DFT results

[HSE06-D3(BJ)//r2SCAN+rVV10] stepped 4H-SiC(0001) surface with bilayer steps, H-terminated except at the reaction site, reaction CH3* → CH3(g) (desorption of a radical) at a surface C atom at a step's edge, a neighbouring C bears H, 2.62 nm² cell (remark: not checked against measurements): desorption energy = 3.53 eV
[RPBE//r2SCAN+rVV10] otherwise clean GaAs(111)A-2×2, reaction CH3* → CH3(g) (desorption of a radical) at a surface Ga atom, a neighbouring As bears nothing, 1.66 nm² cell (remark: not checked against measurements): desorption energy = 1.38 eV
[rev-vdW-DF2//r2SCAN+rVV10] otherwise H-terminated GaN(0001)-(2×2) with N adatoms, reaction CH3* → CH3(g) (desorption of a radical) at a surface N adatom, a neighbouring Ga bears H, 1.05 nm² cell (remark: not checked against measurements): desorption energy = 4.01 eV